Computed values

Crystal & Symmetry & Method & Result \\
\hline
Tm$_6$Ni$_2$Sn & Immm & DFT (r2SCAN) & bulk resistivity times mean free path along the axis where the product is largest 41.0 ×10⁻¹⁶ Ω m² \\
Ti$_6$Ta$_2$Mo & P-3 & DFT (r2SCAN) & unscreened plasma energy of the conduction electrons 2.22 eV; lowest of the three principal unscreened plasma energies 1.92 eV; first (lowest) plasmon energy 9.65 eV; plasmonic quality factor −ε$_1$/ε$_2$ at 633 nm 0.19; α$_s$ (opaque sample) 38 %; daylight transmittance of a 10 nm film 18 % \\
CdAu$_2$Br$_4$ & I-42m & r²SCAN+rVV10 & in-plane (ab) hole effective mass 1.2 m_e; hole effective mass along the c axis 2.0 m_e \\
(H3O)C2O2Cl3·5H2O & P-1 & r²SCAN+rVV10 & avg. Bader vol. (C) 5.2 Å^3; avg. Bader vol. (H) 1.6 Å^3; avg. Bader vol. (O) 18.1 Å^3; avg. Bader vol. (Cl) 28.2 Å^3 \\
LiBaSb & P6$_3$/mmc & r²SCAN+rVV10 & electric field gradient V$_{zz}$ at Li 0.27 ×10²¹ V/m²; EFG asymmetry parameter η at the Li site 0.00; size of the Li NMR quadrupolar coupling C$_Q$ 0.265 MHz; highest pure quadrupole resonance frequency of lithium 0.132 MHz; electric field gradient V$_{zz}$ at Ba -2.24 ×10²¹ V/m²; EFG asymmetry parameter η at the Ba site 0.00 \\
Rb$_2$NpSbTe$_4$ & P2/m & hybrid DFT (HSE06) & theoretical E$_g$ (direct) 1.70 eV \\
ZnScInTe3 & Pnma & r²SCAN+rVV10 & cell volume per atom 28.8 A^3/atom \\
γs-Li$_2$FeSiO$_4$ & - & r²SCAN+U & bulk modulus B$_0$ 96 GPa \\